Formula  Case  Method  Remark  Isotropic ¹H HFCC a_iso [MHz]  ¹H anisotropic hyperfine constant b (A∥ = a + 2b) [MHz]  net unpaired spin inside the atomic Voronoi polyhedron [electrons]  PAW-sphere s spin population of the atom [electrons]
cubic gallium monoarsenide  As_Ga–Hᵢ pair, charge 0, spin 1/2, about C3v symmetry, nucleus: H with 1 As at 1.56 Å, part of the defect, 2.83 Å from the atom with the most spin  HSE06 hybrid DFT  this charge is never the stable one  -8.49  0.67  0.003  -0.002